{"formula": "rutile SnO2(110) terminated by 4.7 terminal and 4.7 bridging OH groups per nm²", "case": "reaction O-H* + MoOCl4 → O-MoOCl3* + HCl, simulation cell cross-section 1.29 nm²", "xc": "r2SCAN+rVV10", "remark": "other bonds change too; sensitive to the slab's thickness; the saddle covers only an earlier part of the step; the saddle covers only part of the step; the saddle may be that of another motion", "H-Cl distance at the transition state (a bond that the reaction forms) [Å]": 1.91, "Mo-O distance at the transition state (a bond that the reaction forms) [Å]": 1.78, "O-H distance at the transition state (a bond that the reaction breaks) [Å]": 1.02, "Mo-Cl distance at the transition state (a bond that the reaction breaks) [Å]": 4.05, "lower bound on the transition state's imaginary frequency [cm-1]": 41, "zero-point correction to the transition-state energy (relative to the separated reactants) [eV]": -0.08}
{"formula": "GaN(0001) with 0.75 ML OH + 0.25 ML H2O on the surface Ga atoms", "case": "reaction O-H* + MoO2Cl2 → O-MoO2Cl* + HCl, simulation cell cross-section 1.05 nm²", "xc": "r2SCAN+rVV10", "remark": "other bonds change too; the polar slab has an unscreened field; the slab has a lower form", "H-Cl distance at the transition state (a bond that the reaction forms) [Å]": 1.44, "Mo-O distance at the transition state (a bond that the reaction forms) [Å]": 1.96, "O-H distance at the transition state (a bond that the reaction breaks) [Å]": 1.37, "Mo-Cl distance at the transition state (a bond that the reaction breaks) [Å]": 3.29, "lower bound on the transition state's imaginary frequency [cm-1]": 349, "zero-point correction to the transition-state energy (relative to the separated reactants) [eV]": -0.10}
{"formula": "Si(100)-(2×1), with one H on each dimer atom, carrying the product of Si-H* + MoO2Cl2 → Si-MoO2Cl* + HCl (with one of its O inserted into a bond of the surface)", "case": "reaction MoOCl(μ-O)* + H2 → MoHO(μ-O)* + HCl, simulation cell cross-section 1.18 nm²", "xc": "r2SCAN+rVV10", "remark": "the precursor's own reaction is doubtful", "H-Cl distance at the transition state (a bond that the reaction forms) [Å]": 1.31, "Mo-H distance at the transition state (a bond that the reaction forms) [Å]": 1.76, "H-H distance at the transition state (a bond that the reaction breaks) [Å]": 1.87, "lower bound on the transition state's imaginary frequency [cm-1]": 706}